DFT results

formula  space group  system  functional  result
Zr3Pt4As4  I-42m  -  PET-OMat-S (machine-learned potential)  frequency of the lowest Γ-point optical mode (negative values denote imaginary frequencies) 64.49 cm^-1
Cd4ZnS5  I-4m2  -2.4% biaxial strain in the (001) plane  PBEsol  threshold energy for strong absorption (10 per micrometer) 2.758 eV; 589 nm reflectivity 21.55 %; n at 589 nm 2.702; n at 193 nm 2.139; optical extinction coefficient at a wavelength of 193 nm 1.846
Sc₂PdSi₂  C2/m  -  r²SCAN  shortest bond length from Pd to its first coordination sphere 2.416 Å; longest center-to-vertex distance in the Pd coordination polyhedron 2.541 Å
Ba₂IrCuAl₄  Amm2  -  r²SCAN  unit-cell edge length a 7.300 Å; b-axis lattice constant 4.234 Å; c lattice constant 12.35 Å; mass per unit volume 5.554 g/cm^3; avg. NN distance r_NN 2.704 Å; shortest bond length from Ir to its first coordination sphere 2.533 Å